Simulation summary

Ca$_2$O$_3$(BrO$_3$)$_3$ (P1); PBEsol; largest local moment 0.28 Bohr magnetons